{"formula": "InGaZnO₄ (amorphous)", "case": "Zn atom (neighbours O at 1.90, 1.91 and 1.98 Å; H at 1.70 Å; nearest metal Ga at 2.94 Å; 1.7 Å from the defect) at an O vacancy holding one H (charge -1; as H on metal; the missing O was bonded to 1 In, 1 Ga and 1 Zn; nearest metals Zn at 2.0 Å, In at 2.1 Å, Ga at 2.2 Å, Ga at 2.6 Å and Ga at 2.9 Å)", "xc": "HSE06 ΔSCF on r2SCAN geometries", "remark": "not checked against measurements; a learned potential made the glass; it may ionize in a larger cell; metals trap two of the electrons, and in HSE06 such forms are almost never as stable as charge +1; without the cell's charged background, about 0.2 eV higher per unit of positive charge", "core-level Zn 2p binding-energy shift (relative to its element's mean in the defect-free film) [eV]": -0.17}